Computed values

Q: What does BEEF-vdW give for HfSnPtSeS5 (#1) (remark: doubtful: the cell and its end members may not have kept one structure)?
A: The formation energy referenced to the P312 phases of HfSnPtS6 and HfSnPtSe6 is -2.427 meV/atom.

Task: estimate the r2SCAN+rVV10 result for HfSnPtSe5S (#1) (remark: doubtful: the cell and its end members may not have kept one structure).
Answer: formation energy referenced to the P312 phases of HfSnPtS6 and HfSnPtSe6 -3.771 meV/atom